Calculated properties

We ran DD-RSH-CAM with spin-orbit coupling on tetragonal ZnNaP in P4/nmm, tetragonal and found that its offset of the lowest direct gap above the band gap calculated with DD-RSH-CAM is 0.00 eV. We ran DD-RSH-CAM with spin-orbit coupling on rhombohedral Cs$_{2}$HBr in R$\bar{3}$m, rhombohedral and found that its offset of the lowest direct gap above the band gap calculated with DD-RSH-CAM is 0.14 eV. When hexagonal SnRbSb in P6$_{3}$mc, hexagonal is calculated with DD-RSH-CAM with spin-orbit coupling, the offset of the lowest direct gap above the band gap calculated with DD-RSH-CAM is 0.06 eV. When tetragonal AlGaPoTe$_{4}$ in I$\bar{4}$, tetragonal is calculated with DD-RSH-CAM with spin-orbit coupling, the offset of the lowest direct gap above the band gap calculated with DD-RSH-CAM is 0.25 eV. We ran DD-RSH-CAM with spin-orbit coupling on K2Ga2GeAs4 in Ibam and found that its offset of the lowest direct gap above the band gap calculated with DD-RSH-CAM is 0.00 eV. When orthorhombic HgBa$_{2}$P$_{2}$ in Cmc2$_{1}$, orthorhombic is calculated with DD-RSH-CAM with spin-orbit coupling, the offset of the lowest direct gap above the band gap calculated with DD-RSH-CAM is 0.00 eV. When tetragonal BeCa$_{2}$N$_{2}$ in I4/mmm, tetragonal is calculated with DD-RSH-CAM, the offset of the lowest direct gap above the band gap calculated with DD-RSH-CAM is 0.08 eV. We ran DD-RSH-CAM with spin-orbit coupling on Na3AuF4 in P-3m1 and found that its offset of the lowest direct gap above the band gap calculated with DD-RSH-CAM is 0.63 eV. When NaLiHgS2 in P3m1 is calculated with DD-RSH-CAM with spin-orbit coupling, the offset of the lowest direct gap above the band gap calculated with DD-RSH-CAM is 0.00 eV. We ran DD-RSH-CAM with spin-orbit coupling on zincblende CdS in F$\bar{4}$3m, cubic and found that its offset of the lowest direct gap above the band gap calculated with DD-RSH-CAM is 0.00 eV. When cubic BeTe in F$\bar{4}$3m, cubic is calculated with DD-RSH-CAM with spin-orbit coupling, the offset of the lowest direct gap above the band gap calculated with DD-RSH-CAM is 1.78 eV. We ran DD-RSH-CAM with spin-orbit coupling on AcTaO4 in I41/a and found that its offset of the lowest direct gap above the band gap calculated with DD-RSH-CAM is 0.03 eV.